Simulation summary

Within DFT-r2SCAN, Cl_i in a-In-Ga-Zn-O (In:Ga:Zn = 4:2:3) (Fermi level at the conduction band minimum, against ½Cl2) (remark: a learned potential made the glass; not checked against measurements) is found to have a standard deviation of the site-dependent formation energy for the charge state q = -1 of 0.52 eV.